Calculated properties

YInO3 (R32), neutral In vacancy, 30-atom cell by TPSS => total spin magnetic moment of the cell 3 Bohr magnetons, largest local spin magnetic moment μ_spin 0.449 Bohr magnetons
monoclinic ordered Zr0.25Ti0.75O2 (P2), neutral Ti monovacancy (site 1 of 3), simulation box of 24 atoms by PBEsol => total spin magnetic moment of the cell 4 Bohr magnetons, largest local spin magnetic moment μ_spin 0.636 Bohr magnetons
monoclinic HfZr2TiO8 (Pm), neutral interstitial H, simulation box of 24 atoms by LDA => total spin magnetic moment of the cell 1 Bohr magnetons, largest local spin magnetic moment μ_spin 0.401 Bohr magnetons
trigonal Mg3ICl5 (P31m), neutral Mg-on-Cl antisite defect (site 1 of 2), simulation box of 27 atoms by rev-vdW-DF2 => total spin magnetic moment of the cell 0.999 Bohr magnetons, largest local spin magnetic moment μ_spin 0.052 Bohr magnetons
monoclinic Na2Cu2TeO6 (C2/m), neutral interstitial H, simulation box of 33 atoms by r2SCAN => total spin magnetic moment of the cell 1.004 Bohr magnetons, largest local spin magnetic moment μ_spin 0.647 Bohr magnetons
type-VIII clathrate Si, P at a substitutional site (site 2 of 4), dopant: P, 2.17% by HSE06 (remark: doubtful) => total spin magnetic moment of the cell 1 Bohr magnetons
tetragonal PaBr4 (I41/amd), neutral Pa monovacancy, simulation box of 30 atoms by PBEsol => total spin magnetic moment of the cell 1 Bohr magnetons, largest local spin magnetic moment μ_spin 0.537 Bohr magnetons
trigonal ordered In0.375Ga0.625N (P3m1), neutral Ga monovacancy (site 1 of 5), simulation box of 48 atoms by r2SCAN => total spin magnetic moment of the cell 2.999 Bohr magnetons, largest local spin magnetic moment μ_spin 0.534 Bohr magnetons